DFT results

Within r2SCAN meta-GGA, Au4 Ca2 Ga3 Sc1 in P-4m2 is found to have a mean Bader basin volume (Ca) of 14.7 Å³, a mean Bader basin volume (Sc) of 12.2 Å³, a mean Bader basin volume (Au) of 28.7 Å³ and a mean Bader basin volume (Ga) of 18.0 Å³.

Ac1 O8 Se2 Tl1 in C2/m was studied in r2SCAN meta-GGA, where its field gradient Vzz (Tl) equals -9.26 ×10²¹ V/m², its field gradient's asymmetry (Tl) equals 0.44, its field gradient Vzz (Ac) equals -50.3 ×10²¹ V/m², its field gradient's asymmetry (Ac) equals 0.24, its field gradient Vzz (Se) equals -5.46 ×10²¹ V/m² and its field gradient's asymmetry (Se) equals 0.71.

Within r2SCAN+rVV10, RuOBrCl in Imm2 is found to have a volume of 19.4 Å³/atom.

Within r2SCAN meta-GGA, ScTiCu4ZnAl in P4/mmm is found to have a volume of 13.8 Å³/atom.

Within r2SCAN meta-GGA, Au1 Ga1 O1 Sc4 in Cmcm is found to have an interband ε2 (0.5 eV) of 12, an interband ε2 (0.75 eV) of 33, an interband ε2 (1 eV) of 35, an interband ε2 (1.25 eV) of 33, an interband ε2 (1.5 eV) of 26 and an interband ε2 (2 eV) of 19.

Cs2NaVS4 in P21/m was studied in r2SCAN+rVV10 shifted to the HSE06 gap, where its refractive index at 589 nm (at 22° from a) equals 2.33, its refractive index at 589 nm (along b) equals 2.37 and its refractive index at 589 nm (at 22° from c) equals 2.38.

Au1 Ga1 La1 Y1 in F-43m was studied in r2SCAN meta-GGA, where its nearest neighbours (La–Au) equals 3.20 Å, its nearest neighbours (La–Ga) equals 3.20 Å and its nearest neighbours (Y–Au) equals 3.20 Å.

Within r2SCAN+rVV10, Cl6 Fr2 Pb1 in Fm-3m is found to have a computed band gap of 1.67 eV.

Within r2SCAN+rVV10, RbAgPaTe3 in Cmcm is found to have a mean Bader charge (Rb) of 0.80 e, a mean Bader charge (Ag) of 0.01 e, a mean Bader charge (Pa) of 1.91 e and a mean Bader charge (Te) of -0.91 e.

Within r2SCAN meta-GGA, Al3 In2 Pd1 Y3 in P-62m is found to have a nearest neighbours (Pd–Al) of 2.74 Å, a nearest neighbours (In–Al) of 2.86 Å and a nearest neighbours (Y–Pd) of 2.91 Å.

Within r2SCAN meta-GGA, Ir2 Ni1 Y2 in C2/c is found to have a formation energy of -0.67 eV/atom.

Hg1 O10 V4 in C2/m was studied in HSE06 hybrid DFT, where its sizes of the largest moments within atomic spheres (V) equals 0.39 μB.

F2 In1 Tl1 in P4mm was studied in r2SCAN+rVV10, where its electrons per atom (filled shells, In 5p) equals 0.8, its band centre from the valence band top (filled shells, In 5p) equals -4.69 eV, its electrons per atom (filled shells, F 2p) equals 5.6 and its band centre from the valence band top (filled shells, F 2p) equals -5.57 eV.

Within r2SCAN meta-GGA, LiPtIO6 in P-31c is found to have a mean Bader charge (Li) of 0.93 e, a mean Bader charge (Pt) of 1.67 e, a mean Bader charge (I) of 3.48 e and a mean Bader charge (O) of -1.01 e.

Al5 Ir1 Mg1 in P4/mmm was studied in r2SCAN meta-GGA, where its bulk modulus equals 102 GPa.

Within r2SCAN meta-GGA, Au5 Sc1 in Cmmm is found to have a mean Bader basin volume (Sc) of 10.1 Å³ and a mean Bader basin volume (Au) of 19.4 Å³.